Simulation summary

Q: What does DFT (r2SCAN) give for the (001) face of CaGa2Sn [No. 62] (11.3 Å film)?
A: The surface energy γ is 0.55 J m-2.

Task: estimate the DFT (r2SCAN) result for the (11-20) face of PbSnO3 (lead metastannate) [No. 148] (10.9 Å film).
Answer: surface energy γ 0.76 J m-2